Calculated properties

Compound & Symmetry & Functional & Result \\
\hline
Nb$_3$CTe$_3$ & P2$_1$/m & r2SCAN & d$_{NN}$(Nb–C) 2.16 Å; d$_{NN}$(Nb–Te) 2.76 Å \\
ZrPd$_4$Sn & Cmmm & r2SCAN & d$_{NN}$(Pd–Sn) 2.79 Å; d$_{NN}$(Zr–Pd) 2.79 Å \\
Ba$_2$Fe$_3$HP$_6$O$_{22}$ & P$\bar{1}$ & r2SCAN+U & d$_{NN}$(H–O) 1.19 Å; d$_{NN}$(P–O) 1.50 Å; d$_{NN}$(Fe–O) 1.92 Å; d$_{NN}$(Ba–O) 2.71 Å \\
Hg$_3$CrO$_5$ & Pca2$_1$ & r2SCAN+U & d$_{NN}$(Cr–O) 1.61 Å; d$_{NN}$(Hg–O) 2.05 Å \\
Ag$_3$CuF$_6$ & R$\bar{3}$ & r2SCAN & d$_{NN}$(Cu–F) 1.93 Å; d$_{NN}$(Ag–F) 2.33 Å \\
CsTlPbF$_6$ & P312 & r2SCAN & d$_{NN}$(Tl–F) 2.18 Å; d$_{NN}$(Pb–F) 2.45 Å; d$_{NN}$(Cs–F) 3.04 Å \\
K$_2$NaMgF$_6$ & Fm$\bar{3}$m & r2SCAN & d$_{NN}$(Mg–F) 1.95 Å; d$_{NN}$(Na–F) 2.20 Å; d$_{NN}$(K–F) 2.94 Å \\
C$_{11}$H$_{13}$NO$_2$ & C2 & r2SCAN+rVV10 & d$_{NN}$(H–O) 0.98 Å; d$_{NN}$(C–H) 1.08 Å; d$_{NN}$(C–N) 1.33 Å; nearest-neighbour C–C distance 1.34 Å \\
Ti$_2$PdGe$_2$ & P4/mbm & r2SCAN & nearest-neighbour Ge–Ge distance 2.45 Å; d$_{NN}$(Pd–Ge) 2.51 Å; d$_{NN}$(Ti–Ge) 2.60 Å \\
LaYNiCu & F$\bar{4}$3m & r2SCAN & d$_{NN}$(La–Cu) 3.04 Å; d$_{NN}$(La–Ni) 3.04 Å; d$_{NN}$(Y–Ni) 3.04 Å \\
Ti6IrGa3 & P21/m & r2SCAN & d$_{NN}$(Ti–Ir) 2.62 Å; d$_{NN}$(Ti–Ga) 2.66 Å; nearest-neighbour Ti–Ti distance 2.71 Å \\
Au$_2$Zn$_7$ & P$\bar{3}$m1 & r2SCAN & nearest-neighbour Zn–Zn distance 2.63 Å; d$_{NN}$(Au–Zn) 2.67 Å \\
triclinic AuN₂Te & P1̄ & r2SCAN+rVV10 & nearest-neighbour N–N distance 1.09 Å; d$_{NN}$(Au–Te) 2.57 Å \\
SrNbIr & P4/nmm & r2SCAN & d$_{NN}$(Nb–Ir) 2.57 Å; d$_{NN}$(Sr–Nb) 3.46 Å \\
V$_2$Ni$_9$Rh & P4/mmm & r2SCAN & d$_{NN}$(V–Ni) 2.40 Å; nearest-neighbour Ni–Ni distance 2.46 Å; d$_{NN}$(Ni–Rh) 2.51 Å \\
Y$_5$Rh$_6$In & Immm & r2SCAN & d$_{NN}$(Y–Rh) 2.83 Å; d$_{NN}$(Rh–In) 2.91 Å \\
YPd$_5$Ge$_2$ & Immm & r2SCAN & d$_{NN}$(Pd–Ge) 2.41 Å; d$_{NN}$(Y–Ge) 3.13 Å \\
CsLaTiS$_4$ & P2$_1$2$_1$2$_1$ & r2SCAN+rVV10 & d$_{NN}$(Ti–S) 2.24 Å; d$_{NN}$(La–S) 2.93 Å; d$_{NN}$(Cs–S) 3.47 Å \\
Ba$_3$MgFe$_2$O$_9$ & P$\bar{3}$m1 & r2SCAN+U & d$_{NN}$(Fe–O) 1.84 Å; d$_{NN}$(Mg–O) 2.11 Å; d$_{NN}$(Ba–O) 2.79 Å \\
ZrCrFe & Amm2 & r2SCAN & nearest-neighbour Cr–Cr distance 2.47 Å; nearest-neighbour Fe–Fe distance 2.48 Å; d$_{NN}$(Cr–Fe) 2.50 Å; d$_{NN}$(Zr–Cr) 2.94 Å; d$_{NN}$(Zr–Fe) 2.94 Å \\
C$_{12}$H$_{19}$Ga & P$\bar{1}$ & r2SCAN+rVV10 & d$_{NN}$(C–H) 1.08 Å; nearest-neighbour C–C distance 1.39 Å; d$_{NN}$(Ga–C) 1.96 Å \\
VBSe3 & R-3 & r2SCAN+rVV10 & nearest-neighbour B–B distance 1.71 Å; d$_{NN}$(B–Se) 2.04 Å; d$_{NN}$(V–Se) 2.53 Å \\
Ce$_{4}$PbS$_{8}$ & C2/m, #12 & r2SCAN+rVV10 & d$_{NN}$(Ce–S) 2.71 Å; d$_{NN}$(Pb–S) 2.94 Å \\
CuNiSnO$_4$ & Imma & r2SCAN+U & d$_{NN}$(Cu–O) 1.93 Å; d$_{NN}$(Sn–O) 2.06 Å; d$_{NN}$(Ni–O) 2.08 Å \\
PaCuGe & P$\bar{6}$m2 & r2SCAN & d$_{NN}$(Cu–Ge) 2.36 Å; d$_{NN}$(Pa–Cu) 3.07 Å \\
Mo$_6$Co$_7$ μ phase & - & r2SCAN & nearest-neighbour Co–Co distance 2.36 Å; nearest-neighbour Mo–Mo distance 2.41 Å; d$_{NN}$(Mo–Co) 2.63 Å \\
BaMgAg$_4$In$_2$ & R$\bar{3}$m & r2SCAN & d$_{NN}$(Mg–Ag) 2.71 Å; d$_{NN}$(Ag–In) 2.78 Å; d$_{NN}$(Ba–Ag) 3.51 Å \\
triclinic C₂₂H₁₈CuEr₂N₂O₁₈ & P-1 & r2SCAN+rVV10 & d$_{NN}$(Er–O) 2.21 Å \\
ZnNi$_2$Se$_3$ & P$\bar{3}$m1 & r2SCAN & d$_{NN}$(Ni–Se) 2.31 Å; d$_{NN}$(Zn–Ni) 2.64 Å \\
Li$_6$Mn$_5$SbO$_{12}$ & C2 & r2SCAN+U & d$_{NN}$(Li–O) 1.83 Å; d$_{NN}$(Mn–O) 1.95 Å; d$_{NN}$(Sb–O) 1.95 Å \\
CsYMgI$_6$ & P312 & r2SCAN+rVV10 & d$_{NN}$(Mg–I) 2.93 Å; d$_{NN}$(Y–I) 3.02 Å; d$_{NN}$(Cs–I) 3.78 Å \\
La6N5 & C2/m & r2SCAN & d$_{NN}$(La–N) 2.47 Å \\